[DFT-r2SCAN] Ag (silver) in #225, pure shear stress on the (111) plane in the [-1-12] direction (remark: past the first instability in r2SCAN): lowest vibrational frequency of a small supercell strained 14% in shear (rigid translations removed, imaginary shown as negative) = 0.95 THz, lowest vibrational frequency of a small supercell strained 21% in shear (rigid translations removed, imaginary shown as negative) = -0.71 THz
[DFT-r2SCAN] BeSe (beryllium selenide) in #216, tensile loading in the [111] direction, uniaxial stress state: lowest phonon frequency at 12.5% tensile strain (small-supercell wavevectors, translational modes excluded, negative if imaginary) = 3.09 THz
[DFT-r2SCAN] BN (boron nitride) in #186, wurtzite-type, sheared along [2-1-10] on (0001) with the remaining stresses relaxed to zero: lowest vibrational frequency of a small supercell strained 28% in shear (rigid translations removed, imaginary shown as negative) = 6.11 THz